Calculated properties

When the reaction H2O(g) → OH* + H* (dissociative adsorption) at the two atoms of one dimer (bare C and bare C) on otherwise H-saturated diamond(001)-2×1 slab (surface cell area 1.01 nm²) is calculated with rev-vdW-DF2//r²SCAN+rVV10 (remark: not checked against measurements), the reactant adsorption energy (negative if bound) is -0.31 eV and the energy of the product relative to the separated reactants is -2.82 eV.
We ran r²SCAN+rVV10 on the reaction Ga(CH3)2* → GaCH3* + CH3* (decomposition of an adsorbed fragment; the group's CH3 moves to a surface In atom that is bonded to its site, and its Ga atom bonds to a surface P atom that is two bonds from its site) at two bonded surface atoms (In-CH3 and P-Ga(CH3)2) on InP (110) surface, otherwise clean (surface cell area 1.47 nm²) and found that its C–In distance for the bond formed in the reaction, in the product is 2.17 angstrom and its Ga–P distance for the bond formed in the reaction, in the product is 2.39 angstrom.
When a H_i-Y_Hf pair in ordered Hf0.5Zr0.5O2 in Pc, No. 7 (polar orthorhombic phase, Hf and Zr in alternate (001) planes, charge +1, spin 1/2, about C1 symmetry, nucleus: Hf with 7 O at 2.07 to 2.16 Å and 1 H at 2.42 Å, 3.22 Å from the atom with the most spin) is calculated with DD-PBE0 on HSE06 geometries, the ∫(ρ↑ − ρ↓) dV over the atom's Voronoi cell is -0.005 electrons.
When one H2 molecule in amorphous MgAl2O4 (at one cell's bottleneck, in a ring of 4 Al and 4 O atoms, centred 1.66 Å from the nearest atom of the undisturbed glass, closest contact H to O 1.93 Å) is calculated with PBE0-D3(BJ) on r²SCAN+rVV10 geometries (remark: not checked against measurements; a learned potential made the glass; bonds of the glass change; a lower path may be missing), the percolation barrier for permeation through the glass, measured from the free gas is 1.98 eV and the migration barrier from the lowest-energy site to the highest saddle point on the most favorable path through the glass is 1.86 eV.
We ran PBEsol on HSE06 geometries on an O_i-La_Al pair in alpha-aluminum(III) oxide (charge +2, spin 1, about C1 symmetry, nucleus: O with 1 O at 1.32 Å, 2 Al at 1.88 to 2.11 Å and 1 La at 2.60 Å, 5.15 Å from the atom with the most spin) and found that its isotropic part of the ¹⁷O hyperfine tensor is -5.71 MHz, its electron–nuclear dipolar coupling constant T for ¹⁷O (A∥ = A_iso + 2T) is -22.2 MHz, its CQ(¹⁷O) is -14.2 MHz and its ∫(ρ↑ − ρ↓) dV over the atom's Voronoi cell is 0.252 electrons.
We ran PBE0-D3(BJ)/SMD//B3LYP-D4 on the aqueous cleavage of the Si-N bond of Si(NH2)F2-N(SiH3)2 (a cluster model of silicon nitride) by OH⁻ with N(CH3)4⁺ (3 further explicit waters, etchant at 1 mol/L, its parts already together, an alternative to the lowest path found, associative path) (remark: this method missed its lab check; ωB97M-V's Si-N barriers are far below those from measured etch rates) and found that its Gibbs free energy barrier at 25 °C (largest rise from the reactants or any preceding minimum) is 66.4 kJ mol⁻¹.
When a C atom (in C6H14N; bonded to 3 H and C; one of 4 alike) of the adsorbed product of the step Ge-H* + SiH3(NiPr2) → Ge-NiPr2* + SiH4 on Ge(100)-(2×1), with one H on each dimer atom (coverage 0.78 per nm²) is calculated with r²SCAN on r²SCAN+rVV10 geometries (remark: the product may have lower forms), the Bader charge on C in the ground state is -0.02 e, the Bader charge on C in the core-hole state, including the charge of the hole is -1.10 e and the Bader electrons gained by the adsorbate upon core-hole creation (overestimates the charge transfer) is 0.16.
We ran r²SCAN+rVV10//rev-vdW-DF2 on the reaction SiCH3* → CH3* + Si* on Ni-terminated δ-Ni2Si(100) (axes b < a < c) precovered with 13.4 Si per nm² (1.05 nm² cell) (remark: not checked against measurements; the surface itself rearranges) and found that its energy change of the surface reaction, each species adsorbed on its own is -0.72 eV.
When diffusion of interstitial S in Ni2Al3 in P-3m1, No. 164 (S displacing Ni from its lattice site at rest, top saddle point for migration within (001), 5 Ni + 4 Al neighbours, Al host atoms off their ideal sites) is calculated with r2SCAN, the partial charge on sulfur from Bader analysis is -0.98 e and the QTAIM atomic basin volume of S is 18.4 Å³.
When Ni migration by the interstitial mechanism in BN in F-43m (path: the lowest for long-range travel, charge 0) is calculated with PBEsol (remark: not checked against measurements), the lowest eigenvalue of the saddle-point elastic dipole tensor relative to the orientation-averaged ground state (positive for lattice expansion) is -14.4 eV, the ΔP2 (ΔP1 ≤ ΔP2 ≤ ΔP3), principal values of the saddle-point elastic dipole minus the orientation-averaged ground-state dipole, positive = expansive is -4.9 eV and the max. principal value of the migration dipole tensor, transition state minus orientational average of the ground state (> 0 for expansion) is 19.9 eV.
When SiHCl2 adsorbed on Si-terminated PtSi(011) (axes b < a < c) precovered with 3.8 CH3 per nm² (1.58 nm² surface supercell) is calculated with rev-vdW-DF2, the shortest bond between an Si atom of the adsorbate and an Si atom of the surface is 2.35 angstrom, the Cl–Si bond distance in the adsorbate is 2.08 angstrom and the Si–H bond distance in the adsorbate is 1.49 angstrom.
When SiF4 on the α-cristobalite SiO2(101) facet with 4.9 F atoms per nm² (0.61 intact molecules per nm²) is calculated with rev-vdW-DF2//r²SCAN+rVV10 (remark: not checked against measurements), the adsorbate binding energy Eb (more negative = stronger binding) is -0.21 eV.
We ran RPBE on zinc diffusion along the CSL heterointerface of Cu(111) and N-terminated TaN(0001) in the WC structure (4:3 supercell match, relative rotation 30°, with the strain (-0.6% and -0.6%) applied to TaN) (remark: the same calculation in r2SCAN missed its lab check; an idealized interface) and found that its activation energy for diffusion along [-101] (including any defect formation energy) is 0.56 eV, its activation energy for diffusion along [1-21] (including any defect formation energy) is 0.56 eV, its activation energy difference relative to bulk diffusion, along the easiest direction is -1.08 eV and its ΔQ + E_seg for the direction of lowest activation energy, with ΔQ = Qgb − Q_bulk is -1.14 eV.
When the reaction TiCpCl3* → TiCl3* + (Cp)* on Al-terminated γ-TiAl(110) precovered with 7.3 CH3 per nm² (1.37 nm² surface supercell) is calculated with harmonic transition-state theory on optB88-vdW//rev-vdW-DF2 (remark: the same calculation in rev-vdW-DF2 missed its lab check on clean surfaces' barriers; the saddle has no imaginary mode on a rigid slab; the surface itself rearranges; the program warned about an electronic state; counts from the reactant's rearranged layer; a lower path may have been missed; DFT didn't follow the whole path; may be too fast, as any rise to the separated fragments isn't counted), the log₁₀ of the reaction probability per gas-surface collision at 300 °C, without blocking by the layer is -8.4.
When H interstitial in amorphous In-Sn-Zn-O (In:Sn:Zn = 1:1:1) (Δμ = 0 relative to ½H2, EF = CBM, sample 5 with 150 atoms) is calculated with HSE06 (remark: a learned potential made the glass; not checked against measurements; includes a lasting rearrangement of the glass), the formation energy at the energetically preferred site for a hydroxyl beside a pair of trapped electrons, net charge -1 is -0.19 eV.
We ran r²SCAN+rVV10//rev-vdW-DF2 on the reaction Al(N(CH3)2)2I* → Al(N(CH3)2)I* + N(CH3)2* on Al-terminated D023-ZrAl3(110) (remark: the same calculation in rev-vdW-DF2 missed its lab check) and found that its energy barrier for the surface reaction from the adsorbed initial state is 0.71 eV and its transition-state energy referenced to the vapor-phase reactant is -2.55 eV.